Computed values

* Mg3ZnGe2O8 in R-3m, with the lattice vectors of Mg3ZnSi2O8: HSE06 calculated smallest valence-to-conduction band gap at the same k-point 4.860 eV
* ScZrNi2 in P4/mmm: LDA E_f -0.4 eV/atom